Simulation summary

compound, case, method, remark, "base-10 logarithm of the per-site net rate in s⁻¹ at 150 °C, assuming no competing reactions", "base-10 logarithm of the per-site net rate in s⁻¹ at 250 °C, assuming no competing reactions", "base-10 logarithm of the per-site net rate in s⁻¹ at 350 °C, assuming no competing reactions"
"methyl-terminated amorphous SiO2 with residual OH (2.8 Si-CH3 and 1.4 OH per nm²), a model of SiOCH", "reaction [C4H10O3P]* + Ru(tmm)(CO)3 → [C4H10O3P]Ru(tmm)(CO)2* + CO (Ru(tmm)(CO)3 = tricarbonyl(trimethylenemethane)ruthenium) at a full inhibitor layer of butylphosphonic acid (bound by BuPO3H2 + OH* → PC4H10O3* + H2O; 0.7 per nm²), 1.45 nm² cell, gas at 10 Pa", transition-state theory on ωB97M-V//r2SCAN+rVV10, not checked against measurements; an unconfirmed saddle; one patch of a glass that a learned potential made; the slab may have a lower form; with estimated vibrations, -16.4, -13.4, -11.3